Calculated properties

[PBE] C40 CrSi2, uniaxial strain ∥ [0001]: +1.2%: effective mass of electrons = 0.85 m_e; vs expt.: unstrained CrSi2 (C40, P6222): electron mass 7 m_e (density-of-states, approximate)
[PBE] AlGaAg2O4 (space group P-6m2): effective mass of electrons = 0.41 m_e